Calculated properties

| Formula | Symmetry | System | Theory | Remark | C 1s binding energy minus that of carbon substituting for silicon in charge state 0 [eV] | C 1s initial-state CLS vs. C_Si (q = 0) [eV] | Final-state relaxation contribution to the C 1s BE shift (reference: C on the Si sublattice at charge 0) [eV] |
|---|---|---|---|---|---|---|---|
| alpha-quartz SiO₂ | P3₂21, #154 | defect pair of silicon-site aluminum and silicon-site carbon (Al_Si–C_Si), charge -1, atom: C with 4 O at 1.32 to 1.43 Å, part of the defect | r2SCAN ΔSCF | such values missed their lab check | -1.45 | -1.46 | 0.01 |